Calculated properties

We ran DFT (r2SCAN) on hexagonal Hf4AuSiC2 (No. 187) and found that its dip position in the reflection spectrum is 610 nm and its reflectance at the dip is 44 %. We ran DFT (r2SCAN) on triclinic K4SnSb2F14 (No. 2) and found that its K/G is 2.12, its longitudinal wave speed cL is 3.44 km s⁻¹, its sound velocity vT (shear mode) is 1.85 km s⁻¹, its mean sound velocity vm is 2.07 km s⁻¹, its Debye characteristic temperature is 243 K and its κL,min is 0.62 W m⁻¹ K⁻¹. When monoclinic calcium magnesium nitride Ca7Mg2N6 (No. 12) is calculated with hybrid DFT (HSE06), the calculated bandgap is 2.12 eV. When trigonal barium yttrium platinum phosphide BaYPt2P2 (No. 164) is calculated with DFT (r2SCAN), the dip position in the reflection spectrum is 420 nm and the reflectance at the dip is 22 %. We ran DFT (r2SCAN) on rhombohedral SrEu2(PO4)2 (No. 166) and found that its electron DOS effective mass is 2.3 m_0, its Nc at 300 K is 8.9e+19 cm⁻³, its energy separation to the next conduction band of the same spin is 0.00 eV, its energy of the opposite-spin conduction band minimum above the CBM is 0.68 eV and its valence-band separation Ev1 − Ev2 within the VBM spin channel is 0.00 eV. We ran DFT (r2SCAN) on tetragonal Y4ScRh5 intermetallic (No. 123) and found that its elastic constant C11 is 171 GPa, its elastic constant C12 is 89.2 GPa, its elastic constant C13 is 103 GPa, its elastic constant C33 is 169 GPa, its elastic constant C44 is 39.9 GPa and its elastic constant C66 is 39.0 GPa. When trigonal BaCaAu2In2 intermetallic (No. 164) is calculated with DFT (r2SCAN), the formation energy is -0.73 eV atom⁻¹. When Cu7Al (Fm-3m) is calculated with DFT (r2SCAN), the calculated bandgap is 0.00 eV. We ran hybrid DFT (HSE06) on orthorhombic strontium tin oxide SrSn2O3 (No. 54) and found that its calculated bandgap is 2.76 eV. When hexagonal Sc3Ni2Ag3 intermetallic (No. 189) is calculated with DFT (r2SCAN), the bulk modulus is 99 GPa. When orthorhombic cesium yttrium zinc telluride CsYZnTe3 (No. 63) is calculated with r2SCAN+rVV10, the electron effective mass is 0.56 m_0. We ran r2SCAN+rVV10 on CsAuCl4 (C2/c) and found that its elastic constant C44 is 7.7 GPa, its elastic constant C55 is 2.6 GPa, its elastic constant C66 is 5.9 GPa, its elastic constant C15 is -4.2 GPa, its elastic constant C25 is -0.9 GPa and its elastic constant C35 is 0.4 GPa.